Simulation summary

## diffusion of the interstitial N along the Σ11 (113)[1-10] symmetric tilt grain boundary in fluorite NiSi2
DFT (r2SCAN) results
remark: not checked against measurements; some host atoms leave their sites in the lowest form
migration barrier along [1$\bar{1}$0]: 1.75 eV
migration barrier along [33$\bar{2}$]: 1.75 eV
lowest-direction migration energy relative to bulk: 1.34 eV
migration barrier in the easiest direction minus the bulk's, plus the segregation energy: -0.49 eV

## Mo3Al (Pm-3n), Ag migration by the vacancy mechanism, on Mo's site, paired with a vacancy of Mo
optB86b-vdW on r²SCAN geometries results
remark: not checked against measurements; an upper bound; activation energies built on it missed their lab check
migration energy along [010]: 3.56 eV
upper bound on the migration barrier for three-dimensional diffusion: 4.05 eV
highest transition-state energy among the impurity hops, referenced to the ground-state impurity–vacancy complex: 2.37 eV

## rutile SnO2 (P42/mnm), Ar migration by the interstitial mechanism, path: the lowest for long-range travel along one line, charge 0
DFT (r2SCAN) results
remark: not checked against measurements
E$_{mig}$: 0.25 eV
migration volume (positive if pressure raises the barrier): 1.2 Å3
slope of migration energy vs. tensile biaxial strain in the (001) plane: -26 meV/%
min. dE_m/dε over orientations (uniaxial stress ∥ [100], tensile ε > 0): -9 meV/%
maximum strain derivative of the migration barrier over orientations, uniaxial stress along [100] (tensile strain positive): -1 meV/%

## Mo2C (Pbcn), V migration by the vacancy mechanism, on Mo's site, paired with a vacancy of Mo, axes a < c < b
DFT (r2SCAN) results
remark: not checked against measurements; a structure wasn't relaxed in its final electronic state; activation energies built on it missed their lab check
migration energy along [001]: 2.51 eV
upper-bound migration barrier for diffusion in the (010) plane: 2.54 eV
upper bound on the migration barrier for three-dimensional diffusion: 2.60 eV
highest transition-state energy among the impurity hops, referenced to the ground-state impurity–vacancy complex: 2.26 eV